| compound | case | functional | remark | result |
|---|---|---|---|---|
| α-cristobalite SiO2(101) with 4.9 F per nm² | ligand transfer F* + CH3OH → OCH3* + HF, which hands OCH3 to a top Si atom (originally bonded to 3 O and 1 F), 1.63 nm² cell | RPBE//r²SCAN+rVV10 | r2SCAN+rVV10 missed its lab check on barriers | activation energy from the adsorbed state 1.34 eV; E_TS relative to the separated reactants 1.44 eV; activation energy of the reverse reaction, measured from the adsorbed products 1.04 eV; E_a,overall (largest rise from any state to a later one, incl. desorption) 1.44 eV |
| bare Ge(100) surface with buckled (asymmetric) dimers ordered p(2×2) | reaction Ti(OiPr)4 → Ti(OiPr)3* + OiPr* (dissociative adsorption), surface cell area 1.28 nm² | RPBE//r²SCAN+rVV10 | r2SCAN+rVV10 missed its lab check on barriers; a lower path may exist; crowded by its periodic images | activation energy from the adsorbed state 0.21 eV; TS energy vs. separated reactants 0.62 eV; E_a,rev 0.27 eV; overall energy barrier (largest rise from any state to a later one) 0.62 eV |